Calculated properties

| compound | symmetry | system | functional | spin population summed over all O atoms [electrons] | spin population summed over all W atoms [electrons] | spin population summed over all Zr atoms [electrons] |
|---|---|---|---|---|---|---|
| monoclinic ZrO2 | P21/c | W on Zr's site, charge 0, spin 1, about C1 symmetry | PBEsol on HSE06 geometries | 0.48 | 1.34 | 0.17 |